DFT results

## Sr2MgTeO6 in C2/m, (011) surface plane
r²SCAN results
surface formation energy: 1.4 J/m2

## Mn2TiO6 in Pnnm
r2SCAN+U results
theoretical direct band gap: 1.25 eV

## alpha'-Sr2SiO4
r²SCAN results
volume per atom: 14 Å³ per atom

## BaMn2VO4(AsO4) in Ibca
r2SCAN+U results
largest atom-resolved magnetic moment: 4.17 Bohr magnetons
Js: 0.00 T
energetic preference for ferromagnetism over the lowest-lying alternative ordering: -45 meV per magnetic atom

## RbNbO2F2 in Pc
r²SCAN results
net magnetic moment μ: 0.0 Bohr magnetons per atom

## KDy2CuO4 in P63/mmc
r2SCAN+U results
modulus of rigidity: 41 GPa
E-modulus: 109 GPa

## LiHoS2 in Fd-3m
r2SCAN+rVV10 results
remark: 4f moments left out
net magnetic moment μ: 0.0 Bohr magnetons per atom

## kesterite-type Cu2ZnSiTe4, temperature: 300
Boltzmann equation in r2SCAN results
directionally averaged lattice thermal conductivity κL at room temperature from the r2SCAN phonon BTE: 7.66 W m⁻¹ K⁻¹
minimum over directions of the lattice thermal conductivity κl at room temperature from r2SCAN Boltzmann transport: 7.49 W m⁻¹ K⁻¹
lattice thermal conductivity anisotropy ratio κ_max/κ_min at room temperature (BTE, r2SCAN): 1.03
mean relative phonon linewidth at room temperature (BTE, r2SCAN): 1.20 %
coherence fraction κC/(κP + κC) at room temperature from r2SCAN BTE calculations: 1.00 %

## SiN2 in P-6m2
r²SCAN results
E_form: 0.0 eV/atom

## Cu3TaTe3Se in R3m, temperature: 300
Boltzmann equation in r2SCAN results
directionally averaged lattice thermal conductivity κL at room temperature from the r2SCAN phonon BTE: 4.21 W m⁻¹ K⁻¹
minimum over directions of the lattice thermal conductivity κl at room temperature from r2SCAN Boltzmann transport: 4.20 W m⁻¹ K⁻¹
lattice thermal conductivity anisotropy ratio κ_max/κ_min at room temperature (BTE, r2SCAN): 1.01
mean relative phonon linewidth at room temperature (BTE, r2SCAN): 1.49 %
coherence fraction κC/(κP + κC) at room temperature from r2SCAN BTE calculations: 1.16 %

## TiSi39C40 in Pm
HSE06 results
theoretical band-gap energy: 2.9 eV

## InGa2Al10Sb11As2 in C2
MPB, on r2SCAN with the gap of HSE06 results
smallest distance between the centers of two waveguides for 1310 nm light: 905 nm

## Cu3Ge in I4/mmm
r²SCAN results
bulk elastic modulus: 142 GPa

## NaDyF4 in P1
r²SCAN results
bulk elastic modulus: 87 GPa

## Mg2Hf2Te4IBr3 in P-3m1
r2SCAN+rVV10 results
E_form: -1.3 eV/atom

## Bi3Rh3O11 in Pn-3, gap: HSE06
r2SCAN, with independent particles results
thickness needed to block 193 nm light to OD 3: 58 nm
film n at 193 nm: 2.01
thin-film extinction coefficient (k) at λ = 193 nm: 1.82